First-principles data

wurtzite AlN (P63mc), Hf on Al's site next to S on N's site, charge +1, spin 1/2, about Cs symmetry, nucleus: Al with 4 N at 1.86 to 1.90 Å, 3.23 Å from the atom with the most spin, mean of 2 alike by r2SCAN on HSE06 geometries → ²⁷Al nuclear quadrupole coupling constant (NQCC) -2.84 MHz, spin-up minus spin-down electron count in the atom's Voronoi cell 0.006 electrons
alpha-Al2O3 (R-3c), C on Al's site next to Ga on Al's site, charge +3, spin 1, about C1 symmetry, nucleus: Al with 6 O at 1.82 to 1.99 Å, 1.88 Å from the atom with the most spin by r2SCAN on HSE06 geometries → ²⁷Al nuclear quadrupole coupling constant (NQCC) -2.25 MHz, spin-up minus spin-down electron count in the atom's Voronoi cell -0.008 electrons